First-principles data

| Crystal | System | Theory | Vibrational wavenumber of N in the frozen host (lower of two modes normal to the path) [cm-1] | N vibrational frequency (higher of two transverse modes, frozen lattice) [cm-1] |
|---|---|---|---|---|
| N in-diffusion saddle point at the (100)-oriented Rh surface | between the most stable absorbed states of N at depths ≤ 2.15 Å and 2.15–4.3 Å, at 1.7 atoms/nm² | rev-vdW-DF2 | 640 | 746 |